GGA-PBE predicts that orthorhombic AuPdIn₈ in C222 has a mass per unit volume of 8.080 g/cm^3, an average nearest-neighbor distance ⟨dNN⟩ of 2.822 Å, a lattice parameter a of 6.471 Å, a unit-cell parameter b of 11.95 Å, a c of 6.493 Å and a ⟨dNN⟩ (Pd site, 8-fold coordination) of 2.815 Å.

GGA-PBE gives MnPd2Sb in Pm-3m a mass per unit volume of 9.405 g/cm^3, an average nearest-neighbor distance ⟨dNN⟩ of 2.736 Å and a lattice parameter a of 6.504 Å.